Computed values

Formula, Symmetry, Theory, Result
Mn3NiNa4S8, R-3m, DFT (r2SCAN), states at the Fermi level per eV per atom of its element (Ni 3d) 0.10; states at the Fermi level per eV per atom of its element (Mn 3d) 0.45; states at the Fermi level per eV per atom of its element (S 3p) 0.31
ZnPd2Hf, Fm-3m, DFT (r2SCAN), states at the Fermi level 0.49 per eV per atom
ordered Ta0.5Nb1.5CAs, P3m1, DFT (r2SCAN), "electrons per atom (filled shells, Ta 5d) 3.9; electrons per atom (filled shells, Nb 4d) 4.1; band centre from the Fermi level (filled shells, Nb 4d) -3.80 eV; electrons per atom (filled shells, C 2p) 3.2; band centre from the Fermi level (filled shells, C 2p) -4.88 eV; electrons per atom (filled shells, As 4s) 1.5"
C6H18N2O6S2Zn, C2/c, r2SCAN+rVV10, "electrons per atom (filled shells, N 2p) 3.9; band centre from the valence band top (filled shells, N 2p) -7.37 eV; electrons per atom (filled shells, H 1s) 0.6; band centre from the valence band top (filled shells, H 1s) -5.68 eV; electrons per atom (filled shells, Zn 3d) 9.9; band centre from the valence band top (filled shells, Zn 3d) -4.70 eV"
C12H8O3S, P-1, r2SCAN+rVV10, energy of formation -0.16 eV/atom
In3Ag2Sr2, C2/m, DFT (r2SCAN), volume 27.0 Å³/atom
Ca2Sb2O8, P-1, r2SCAN shifted to the HSE06 gap, refractive index at long wavelengths 1.77; electronic permittivity 3.12; refractive index at 589 nm 1.79; birefringence at long wavelengths 0.106; birefringence at 589 nm 0.112; Abbe number 44
AlPSe2S2, P1, r2SCAN+rVV10, energy of formation -0.57 eV/atom
Ag5YSe4, Immm, DFT (r2SCAN), energy of formation -0.59 eV/atom
Tb2PmTl3S6, C2/m, r2SCAN+rVV10 shifted to the HSE06 gap, refractive index at 589 nm (along a) 2.76; refractive index at 589 nm (along b) 2.76; refractive index at 589 nm (perpendicular to the ab plane) 2.83
LaYSi, I4/mmm, DFT (r2SCAN), shear modulus 35.8 GPa; Young's modulus 89.0 GPa; Poisson ratio 0.24; density 5.00 g/cm³; hydrostatic bulk modulus 57.5 GPa; universal anisotropy index 0.26
GaMnBi2O6, P1, r2SCAN+U, hole mass (at 8° from the normal to the ab plane) 0.79 m_e; hole mass (at 11° from a) 3.2 m_e; hole mass (at 8° from b) 4.1 m_e